DFT results

We ran DFT (LDA) on the (100) facet of Zn$_{2}$MgSe$_{2}$Te (Imm2) (film thickness 4.1 Å) (remark: doubtful: it includes the strain energy of another functional's geometry) and found that its surface formation energy is 0.43 J/m².
We ran hybrid DFT (HSE06) on InGaMn (Amm2) (remark: doubtful) and found that its volume is 21.4 Å^3/atom.
When a neutral lithium antisite on the titanium site (Li$_{\mathrm{Ti}}$) in TiLiNO (Pmmn) (32-atom simulation cell) is calculated with MGGAC (remark: doubtful: the moment doesn't fit the electron count, so bands are partly filled on this k-mesh), the M$_{tot}$ per cell is 1.919 μB and the largest on-site spin moment is 0.389 μB.
When platinum substituting for cobalt (Pt$_{\mathrm{Co}}$) in full-Heusler FeCo$_{2}$Si (1-in-16 replacement) is calculated with AM05, the D(E) averaged from about 0.4 eV below to about 0.4 eV above E$_{F}$ is 1.169 states/eV per atom, the DOS spin polarization near E$_{F}$ is -66.79 %, the M$_{tot}$ per cell is 40.32 μB and the largest on-site spin moment is 2.670 μB.
We ran r²SCAN+D3(BJ) on bismuth substituting for tellurium (Bi$_{\mathrm{Te}}$) (site 1 of 2) in ordered HgS$_{0.4}$Te$_{0.6}$ (F222) (1-in-9 replacement) and found that its substitution energy E$_{sub}$ is 1.30 eV.
When HfZr4Zn5 (P4/mmm) is calculated with DFT-PBEsol (remark: without LO-TO splitting), the highest phonon wavenumber at q = 0 (without LO–TO splitting) is 199 cm^-1.
We ran DFT (r2SCAN) on a neutral Al-on-Fe antisite in FeAlF6 (P-31c) (48-atom cell) and found that its M$_{tot}$ per cell is 25 μB and its largest on-site spin moment is 4.207 μB.
When niobium substituting for hafnium (Nb$_{\mathrm{Hf}}$) in ordered Hf$_{1.5}$Zr$_{0.5}$C (R$\bar{3}$m) (1-in-12 replacement) is calculated with DFT (r2SCAN), the D(E) averaged from about 0.4 eV below to about 0.4 eV above E$_{F}$ is 0.537 states/eV per atom.
When gallium substituting for platinum (Ga$_{\mathrm{Pt}}$) (site 1 of 2) in Pt$_{3}$SnSe$_{8}$ (C2/m) (1-in-6 replacement) is calculated with r²SCAN+rVV10, the calculated energy gap between occupied and unoccupied states is 0.000 eV.
When ZrHfFr$_{8}$Te$_{8}$ (Amm2) is calculated with hybrid DFT (HSE06), the mean separation ⟨d⟩ between zirconium and its 4 closest neighbors is 2.742 angstrom.
When Co$_{3}$FeSi$_{4}$ (R3) is calculated with r²SCAN+rVV10, the D(E) averaged from about 0.4 eV below to about 0.4 eV above E$_{F}$ is 0.420 states/eV per atom, the DOS spin polarization near E$_{F}$ is -41.93 % and the largest on-site spin moment is 0.832 μB.
We ran PBEsol+D3(BJ) on the (010) surface of MgCd4Se2Te3 (Cm) (6.7 Å film) (remark: doubtful: it includes the strain energy of another functional's geometry) and found that its surface formation energy is 0.58 J/m².